DFT results

With OFR2, we obtain for AlGa2InP4 [C2/m] (in the unit cell of InGa2AlAs4) a mean density of states in a window of roughly ±0.2 eV centred on EF of 0.356 states/eV per atom.
Calculations on PtSnS4 [P-3m1] with SCAN0 yield a calculated minimum vertical band gap of 3.106 eV.
Calculations on V3TaCN [Imm2] (in the unit cell of TaMo3CN) with r2SCAN yield a mean density of states in a window of roughly ±0.2 eV centred on EF of 0.922 states/eV per atom, a direction-averaged Drude plasma frequency of 2.986 eV and a direction-averaged ρλ of 11.89 10⁻¹⁶ Ω m².
With HSE12+SOC, we obtain for WPt4Al3 [P4/mmm] an average volume per atom of 14 Å³ per atom.
Calculations on PdSrF6 [Fm-3m] ((001) plane strained biaxially by +2%) with PBEsol (remark: without LO-TO splitting) yield a highest-frequency Γ mode without LO–TO splitting of 597 cm-1.
Calculations on Zr2MnZn3 [R-3m] with MACE-MPA-0 (machine-learned potential) yield an elastic stiffness constant C44 of 53.61 GPa, a Hill-averaged Poisson ratio of 0.286, a longitudinal sound speed in the polycrystalline material of 4.610 km s⁻¹, a transverse wave speed cT in a polycrystalline solid of 2.523 km s⁻¹ and a Debye temperature ΘD from the average sound velocity of 328.8 K.
Calculations on Zn2Cd2S3Se [R3m] with r2SCAN yield a wavenumber of the lowest-lying optical phonon at the Brillouin zone centre (negative if imaginary) of 34.47 cm-1, an average ε∞ of 5.740 and a polarization-averaged long-wavelength refractive index of 2.396.
Calculations on LaYSc2Au4Ga4 [C2/m] with PBEsol yield a wavenumber of the lowest-lying optical phonon at the Brillouin zone centre (negative if imaginary) of 41.84 cm-1.
Calculations on AlCu2Nb [P63/mmc] with PBEsol (remark: without LO-TO splitting) yield a highest-frequency Γ mode without LO–TO splitting of 353 cm-1.
Calculations on GaIn6ScN8 [P3m1] with PET-OMAD-S (machine-learned potential) yield a Voigt–Reuss–Hill shear modulus of 51.92 GPa, a Young's modulus (Voigt–Reuss–Hill average) of 138.6 GPa, an elastic stiffness constant C11 of 216.3 GPa, an elastic stiffness constant C12 of 112.1 GPa, an elastic stiffness constant C13 of 92.89 GPa and an elastic stiffness constant C33 of 229.3 GPa.
With LDA, we obtain for Ca2Zr2PbGeO10 [P1] (remark: doubtful) a harmonic average of the effective mass of holes over crystal directions of 3.972 m0.
With MACE-MPA-0 (machine-learned potential), we obtain for Sn2AlPtBa [Imm2] an enthalpy of formation of -0.7 eV per atom.